First-principles data

amorphous SiO2 surface with F at an areal density of 4.1 atoms/nm², C atom (in C3H6O; bonded to 3 H and C; C-C 1.51 Å) of reacted acetone (inserted into a surface Si-O bond), adsorbate coverage of 0.69 per nm² by HSE06 ΔSCF on r2SCAN+rVV10 geometries (remark: its lab check passed, but had no case like this; one small patch, and a learned potential made the glass; the surface is metastable, as it has a lower form; other products may be lower) => C 1s core-level binding energy (CLBE, from the surface's pre-adsorption vacuum level, aligned to one measured peak) 290.48 eV